r²SCAN+rVV10 gives CsDy(C2O4)(SO4)·H2O in P21/c an effective hole mass along a direction tilted 4° from the c axis of 9.0 m0 and a b-axis hole effective mass of 13 m0.
r²SCAN+U predicts that Ni2Mn3V(PO4)6 in P1 has a second-order elastic constant C24 of -9.3 GPa, a second-order elastic constant C25 of -6.7 GPa, a second-order elastic constant C26 of 22.9 GPa, a second-order elastic constant C34 of -12.8 GPa, a second-order elastic constant C35 of 22.6 GPa and a second-order elastic constant C36 of 3.9 GPa.
r²SCAN+rVV10 gives La3SiBr3 in I4132 a reflectance at a wavelength of 450 nm of 22 %, a reflectance at a wavelength of 550 nm of 20 %, a reflectance at a wavelength of 633 nm of 17 % and a reflectance at a wavelength of 650 nm of 17 %.
r2SCAN gives RbPdH3 in P63/mmc a closest Pd–H contact distance of 1.80 Å and a closest Rb–H contact distance of 3.03 Å.
r²SCAN+U shifted to the HSE06 gap predicts that MgMn2F6 in P42/mnm has a refractive index in the long-wavelength limit of 1.46, an electronic dielectric constant of 2.13, a refractive index at 589 nm of 1.47, a Δn (long-wavelength limit) of 0.021, a 589 nm birefringence of 0.021 and a constringence of 81.
r2SCAN predicts that TiNi2Ir in P4/mmm has an interband imaginary permittivity ε″ at 3 eV of 26 and an interband imaginary permittivity ε″ at 5 eV of 7.8.
r²SCAN+U gives CaPuO2Br in P21/m a Pu spin moment magnitude (with SOC) of 4.03 μ_B.
HSE06 gives LiZn4As3 in R-3m a theoretical smallest direct gap of 0.95 eV and a bandgap calculated with spin–orbit coupling (SOC) of 0.61 eV.
r2SCAN predicts that Mg2ZnIn in I4/mmm has an unsigned quadrupole coupling constant (QCC) of Zn of 2.02 MHz, a highest NQR transition frequency for Zn of 0.606 MHz, an In-site Vzz of -3.47 ×10²¹ V/m², an electric field gradient asymmetry η at the indium nucleus of 0.00, an unsigned quadrupole coupling constant (QCC) of In of 64.8 MHz and a highest NQR transition frequency for In of 10.8 MHz.
r²SCAN+rVV10 predicts that K4La3PrS8 in R-3m has a density of states effective mass for electrons of 0.99 m0, a NC (300 K) of 2.5e+19 per cm³, a spacing of the two lowest CBs of 0.02 eV, an effective mass of a hole (m*h) of 1.5 m0, a density of states effective mass of holes of 2.5 m0 and an effective density of states in the valence band at 300 K of 1e+20 per cm³.
r²SCAN+rVV10 predicts that CaI2 in P-3m1 has a density of states effective mass for electrons of 2.3 m0, a NC (300 K) of 8.6e+19 per cm³, a spacing of the two lowest CBs of 1.61 eV, an effective mass of a hole (m*h) of 0.90 m0, a density of states effective mass of holes of 1.2 m0 and an effective density of states in the valence band at 300 K of 3.2e+19 per cm³.
r2SCAN predicts that Sr3Ag4Zn4 in Immm has a reflectance at a wavelength of 450 nm of 71 %, a reflectance at a wavelength of 550 nm of 74 %, a reflectance at a wavelength of 633 nm of 76 % and a reflectance at a wavelength of 650 nm of 76 %.